Simulation summary

When the reaction Ga(NMe2)2* + F* + HNMe2(g) → Ga(NMe2)3* + HF(g) at a top Ga atom (originally bonded to 6 F) on GaF$_{3}$(01$\bar{1}$2) surface at a six-coordinate site (2.01 nm² supercell) is calculated with HSE06-D3(BJ)//r2SCAN+rVV10 (remark: not checked against measurements; a state may be metastable), the reaction energy of the ligand's uptake is -0.02 eV.
We ran PBEsol on r2SCAN geometries on cadmium diffusing interstitially in ZrB$_{2}$ (space group No. 191) (remark: not checked against measurements; a lower path may be missing) and found that its migration barrier (along [001]) is 4.64 eV, its upper bound on the migration barrier (in all three dimensions) is 4.71 eV and its migration barrier as a true interstitial, never resting on a host atom's site is 0.19 eV.
When an O atom (bonded to 2 Ga and 1 Zn; 2.84 Å from the defect) at interstitial H (charge +1; as a hydroxyl; nearest metals Ga at 2.5 Å, Zn at 2.6 Å, Ga at 2.7 Å, In at 2.7 Å and In at 2.8 Å) in amorphous In-Ga-Zn oxide (In:Ga:Zn = 1:1:2) is calculated with LAK on r2SCAN geometries (remark: such values missed their lab check; a learned potential made the glass; includes a lasting rearrangement of the glass), the quadrupole coupling C_Q of ¹⁷O is 4.69 MHz.
We ran r2SCAN + Kubo-Greenwood on PBEsol geometries on F randomly substituted for Al in Al (space group No. 225) (c = 2.9/100 per lattice site, no phonons, direction-averaged) (remark: many defects may have changed form on relaxing) and found that its residual resistivity is 9.4 μΩ cm and its residual resistivity per defect concentration is 3.3 μΩ cm per % of sites.
We ran PBEsol on rescaled r2SCAN geometries on the V_Al–I complex in RhAl (space group No. 221) (remark: not checked against measurements; the small cell strains the interstitial, raising its energy) and found that its log10 of the vacancies per host atom needed to trap half of the I (100 °C) is -103.1, its log10 of the vacancies per host atom needed to trap half of the I (400 °C) is -57.1 and its log10 of the vacancies per host atom needed to trap half of the I (800 °C) is -35.7.
We ran RPBE//r2SCAN+rVV10 on the reaction HF(g) → HF(surface, split or whole) on GaN(10-10), with one NH2 on each top Ga and one H on each top N, after adsorbing 6.1 HF per nm² (0.99 nm² cell) (remark: not checked against measurements) and found that its mean reaction energy (from zero up to this coverage) is -0.99 eV and its mean reaction energy (from 4.1 per nm² up to this coverage) is -1.06 eV.
We ran PBEsol on r2SCAN geometries on one impact of a neutral 50 eV Ar atom on HCl-treated α-cristobalite SiO$_{2}$(101), 4.9 single silanols and 4.9 added HCl per nm² (incident along the normal, aimed at a point 0.1 Å from the highest Si atom, on a line that passes 1.42 Å from Cl 2.3 Å above the top and 0.07 Å from H 0.8 Å above the top, slab at 0 K, at the moment of the greatest force on the projectile) (remark: not checked against measurements; one trajectory, not a mean) and found that its potential energy (relative to the slab at rest and the projectile far away) is 12.16 eV.
We ran r2SCAN ΔSCF on r2SCAN+rVV10 geometries on an O atom (bonded to N, and to Zr of the surface) of intact adsorbed N2O on hydroxylated m-ZrO$_{2}$($\bar{1}$11) at a bridging OH coverage of 4.5 nm⁻² (surface concentration Γ = 0.75 nm⁻²) (remark: not checked against measurements; less sure, as electrons probably drifted into a level that the hole pulls down) and found that its core-level O 1s binding-energy shift (relative to O bonded to N in gaseous N2O) is -1.28 eV and its final-state (screening) part of the O 1s shift (relative to O bonded to N in gaseous N2O) is -1.75 eV.
When the reaction C2H5* + H* → C2H6(g) (recombinative desorption) at two bonded surface atoms (In-C2H5 and As-H) on otherwise uncovered (110) surface of InAs (1.57 nm² supercell) is calculated with transition-state theory on HSE06-D3(BJ)//r2SCAN+rVV10 (remark: r2SCAN+rVV10 missed its lab check on barriers), the log10 of the rate constant of crossing the barrier in s⁻¹ (400 °C) is 1.8, the log10 of the rate constant of crossing the barrier in s⁻¹ (550 °C) is 3.8 and the log10 of the rate constant of crossing the barrier in s⁻¹ (700 °C) is 5.2.
When cleavage fracture on a (100) plane decorated with Cd_Cu substitutional defects in Cu (space group No. 225) (3.92 Cd atoms/nm² (1 per 4 primitive surface cells), charge-neutral supercell, cleaved between atomic layers 1.79 Å apart) is calculated with r²SCAN (remark: not checked against measurements), the change in the rigid work of separation per Cd atom (from the pure crystal's) is -0.74 eV, the peak traction (in rigid separation) is 20.4 GPa and the relative change in the peak traction (from the pure crystal's) is -13.5 %.
When a surface Ta atom (bonded to 5 N, and to O of the adsorbate; 0.6 Å below the adsorbate-free surface's top heavy atom; one of 3 alike) beside intact adsorbed Si(OEt)4 on clean cubic TaN(100) in a distorted geometry (surface concentration Γ = 0.65 nm⁻²) is calculated with r2SCAN+rVV10 (remark: the thin slab distorts; the surface is metastable, as it has a lower form), the shortest bond length Ta-N is 2.18 Å, the longest bond length Ta-N is 2.31 Å and the bond length Ta-O (to the adsorbate) is 2.20 Å.
When an ordered monolayer of the carboxylic acid C12H25NO2 (R-COOH → RCOO* + ½ H2, R = 11-aminoundecyl) on bare Ni(111) (4.81 molecules per nm², 1 per cell) is calculated with optB88-vdW on rev-vdW-DF2 geometries (remark: not checked against measurements), the reaction energy per molecule (from the uncoated surface and the gas, negative if favourable) is -2.38 eV.